Calculated properties

We ran r2SCAN+rVV10 on originally adsorbate-free amorphous HfO$_2$ following oxygen-to-fluorine exchange (7.5 O removed per nm², 2 F added per O removed) (1.20 nm² cell) (remark: a rebuilt layer, which a real surface needn't reach; one patch of a glass that a learned potential made; the slab may be too thin) and found that its back-bond scission count per cell is 1.